Simulation summary

1. monoanion [Zr(H3SiO4)2(OH)3(H2O)]⁻ in water solution, distorted octahedral, singlet, ligand bound by 2 O, protonated at O ×6; ligand, in any protonation state: silicate: ωB97M-V/SMD//B3LYP-D4 with no outer waters lowest Wiberg bond order from Zr to the ligand's O 0.51, highest Wiberg bond order from Zr to the ligand's O 0.62, lowest Wiberg bond order from Zr to hydroxide 0.64, highest Wiberg bond order from Zr to hydroxide 0.85, Wiberg bond order from Zr to water 0.26